reaction Mo(C6H6)* → Mo(cyclo[CCHCHCHCHCH])* + H* on Si-terminated Mo5Si3(110) by harmonic transition-state theory on r2SCAN+rVV10//rev-vdW-DF2 (remark: the same calculation in rev-vdW-DF2 missed its lab check on barriers) -> log10 k$_{fwd}$ (s⁻¹) at 200 °C -4.4, log10 k$_{fwd}$ (s⁻¹) at 300 °C -1.4, log10 k$_{fwd}$ (s⁻¹) at 400 °C 0.6, lg(k$_{rev}$/s⁻¹) at 300 °C, site-normalised, unit coverages 4.3
amorphous oxide of In and Zn in the atomic ratio 1:2, O atom (bonded to 2 In and 2 Zn at 1.96 to 2.18 Å), defect-free, quenched sample 6 by LAK on r2SCAN geometries (remark: such values missed their lab check; a learned potential made the glass) -> ¹⁷O quadrupolar coupling constant C_Q -1.25 MHz
reaction Si3H8* → SiH3SiHSiH3* + H* on Si-terminated IrSi(011) (axes b < a < c) precovered with 4.4 PF3 per nm², 1.57 nm² cell by r2SCAN+rVV10//rev-vdW-DF2 (remark: the same calculation in rev-vdW-DF2 missed its lab check on clean surfaces' barriers; an adsorbate has partly split) -> E$_{a}$,rev (from separately adsorbed products) 2.23 eV
initially bare Si0.5Ge0.5(100), with buckled dimers (p(2×2)), after adsorbing 1.6 O per nm², 1.23 nm² cell by r2SCAN+rVV10 (remark: a rebuilt layer, which a real surface needn't reach; one random arrangement of the alloy) -> number of cleaved back bonds in the supercell 2
ZrN (Fm-3m, cubic), interstitial vanadium atom by optB86b-vdW on r2SCAN geometries (remark: not checked against measurements) -> E$_{sol}$(V) vs. bulk V 7.61 eV
amorphous oxide of In and Zn in the atomic ratio 2:1, O atom (bonded to 3 In and 1 Zn at 2.10 to 2.20 Å), defect-free, quenched sample 6 by r2SCAN with semicore states (remark: such values missed their lab check; a learned potential made the glass) -> ¹⁷O quadrupolar coupling constant C_Q -2.14 MHz
luzonite-type Ga$_{0.75}$Al$_{0.25}$As, interstitial N atom (N$_\text{i}$), an ordered alloy by r2SCAN with HSE06 band edges (remark: a lower state may be missing) -> lowest value of q among the stable charge states -1 e
OH-terminated α-cristobalite SiO$_{2}$(101) bearing 4.9 single Si–OH groups per square nanometer, O atom (in Cl2H2O2W; bonded to H and W; accepting an H bond from O; one of 2 alike) of the adsorbed product of the step O-WCl3(OH)* + H2O → O-WCl2(OH)2* + HCl (earlier: WCl5 binds at O-H and loses Cl as HCl, then H2O replaces the grafted group's Cl with OH, releasing HCl), coverage 0.61 per nm² by PBEsol ΔSCF on r2SCAN+rVV10 geometries (remark: not checked against measurements; the product may have lower forms) -> E$_{B}$(O 1s) − E$_{B}$(O 1s of O bonded to 2 H in gas-phase H$_{2}$O) -2.03 eV